Computed values

trigonal magnesium phosphide (P-3m1, #164), temperature: 300, carriers: holes, doping: 19 by r2SCAN => hole mobility μ_h at 300 K along the second-highest-mobility axis (AMSET) 16 cm² V⁻¹ s⁻¹, Fröhlich scattering fraction for holes in the impurity-free crystal at 300 K 95 %, polar optical phonon scattering rate of holes in the pure crystal at 300 K 62.2 per ps, μ_h (p = 10¹⁹ cm⁻³, 300 K, AMSET) 69 cm² V⁻¹ s⁻¹, electrical conductivity σ computed with AMSET for 10¹⁹ cm⁻³ hole doping at 300 K 110 S/cm, ZT_max (p-type, T = 300 K, κ_ph assumed) 0.20
CuAl2AsSe2 (I-4m2) by r2SCAN => hole mobility μ_h at 300 K along the second-highest-mobility axis (AMSET) 55 cm² V⁻¹ s⁻¹, Fröhlich scattering fraction for holes in the impurity-free crystal at 300 K 92 %, electrical conductivity σ computed with AMSET for 10¹⁹ cm⁻³ hole doping at 300 K 44 S/cm, μ_h (p = 10¹⁹ cm⁻³, 300 K, AMSET) 27 cm² V⁻¹ s⁻¹
Pd2BrCl3 (P1), temperature: 300, bands: hse06, carriers: holes, doping: 19 by AMSET (r2SCAN's bands fitted to HSE06's, with spin-orbit coupling) => hole mobility μ_h at 300 K along the second-highest-mobility axis (AMSET) 58 cm² V⁻¹ s⁻¹, Fröhlich scattering fraction for holes in the impurity-free crystal at 300 K 79 %, polar optical phonon scattering rate of holes in the pure crystal at 300 K 14.4 per ps, electrical conductivity σ computed with AMSET for 10¹⁹ cm⁻³ hole doping at 300 K 40 S/cm, thermoelectric power from AMSET for 10¹⁹ holes/cm³ at 300 K 377 μV K⁻¹
AgAlTe2 (P-4m2), temperature: 300, carriers: holes, doping: 19 by r2SCAN => hole mobility μ_h at 300 K along the second-highest-mobility axis (AMSET) 191 cm² V⁻¹ s⁻¹, Fröhlich scattering fraction for holes in the impurity-free crystal at 300 K 94 %, polar optical phonon scattering rate of holes in the pure crystal at 300 K 22.3 per ps, μ_h (p = 10¹⁹ cm⁻³, 300 K, AMSET) 100 cm² V⁻¹ s⁻¹, electrical conductivity σ computed with AMSET for 10¹⁹ cm⁻³ hole doping at 300 K 160 S/cm, DP constant for holes 2.3 eV
rhombohedral AlSn2TaO6 (R3, #146), temperature: 300, carriers: holes, doping: 19 by r2SCAN => hole mobility μ_h at 300 K along the second-highest-mobility axis (AMSET) 43 cm² V⁻¹ s⁻¹, Fröhlich scattering fraction for holes in the impurity-free crystal at 300 K 92 %, polar optical phonon scattering rate of holes in the pure crystal at 300 K 47.5 per ps, μ_h (p = 10¹⁹ cm⁻³, 300 K, AMSET) 48 cm² V⁻¹ s⁻¹, electrical conductivity σ computed with AMSET for 10¹⁹ cm⁻³ hole doping at 300 K 77 S/cm, DP constant for holes 1.4 eV
trigonal CaBePH (P3m1, #156), temperature: 300, carriers: holes, doping: 19 by r2SCAN => hole mobility μ_h at 300 K along the second-highest-mobility axis (AMSET) 135 cm² V⁻¹ s⁻¹, Fröhlich scattering fraction for holes in the impurity-free crystal at 300 K 95 %, polar optical phonon scattering rate of holes in the pure crystal at 300 K 28.6 per ps, μ_h (p = 10¹⁹ cm⁻³, 300 K, AMSET) 100 cm² V⁻¹ s⁻¹, electrical conductivity σ computed with AMSET for 10¹⁹ cm⁻³ hole doping at 300 K 161 S/cm, ZT_max (p-type, T = 300 K, κ_ph assumed) 0.17